Calculated properties

formula & symmetry & system & functional & remark & result \\
\hline
zirconium nitride (ZrN) & P6$_{3}$/mmc & +3% biaxial strain in the (0001) plane & DFT-PBEsol & - & density of states within about 0.2 eV of the Fermi level 0.247 states/eV per atom; energy relative to the unstrained cell 37.41 meV/atom; mean in-plane stress, positive in tension 16.52 GPa \\
cadmium zinc telluride (CdZn$_{2}$Te$_{3}$) & P3m1 & - & r2SCAN+D3(BJ) & - & bulk modulus 48 GPa \\
Cd3Hg3SSe5 & P3m1 & - & PET-OMAD-S (machine-learned potential) & - & shear modulus (Hill average) 13.79 GPa; Young's modulus (Hill average) 37.99 GPa; elastic constant C11 70.75 GPa; elastic constant C12 45.51 GPa; elastic constant C13 37.82 GPa; elastic constant C33 81.86 GPa \\
wurtzite CdS & P63mc & +6.75% shear strain between [0001] and [1-100] & PBE+D3 & - & lowest optical phonon at the zone centre (negative if imaginary) 38.92 cm⁻¹ \\
SnGeSi2O8 & P2/m & +3% uniaxial strain along [010] & DFT-PBE & - & volume 10 Å³/atom \\
Sb$_{2}$GaP$_{2}$As & Cm & - & DFT-PBE & - & volume 29 Å³/atom \\
SiO2 & P6222 & -1.5% biaxial strain in the (0001) plane & MACE-MPA-0+D3(BJ) (machine-learned potential) & - & energy relative to the unstrained cell 2.900 meV/atom; mean in-plane stress, positive in tension -2.248 GPa \\
ordered VS$_{1.75}$Se$_{0.25}$ & R3m & - & SevenNet-l3i5 (machine-learned potential) & without LO-TO splitting & top optical phonon 386 cm-1 \\